First-principles data

Calculations on GeSe (space group Pmmn) with r²SCAN + spin-orbit coupling yield a SOC-induced valence-band spin splitting of 0.00 meV, a spin-splitting parameter α of the valence band of 0.00 eV Å, a CB spin splitting of 0.00 meV and a conduction band spin splitting parameter α_c of 0.00 eV Å.